Pb3S2I2, (110) surface slab, thickness ≈ 12 Å, indices referred to the ordered cell, Sn substituted for the outermost Pb | HSEsol | theoretical E_g (direct) 2.493 eV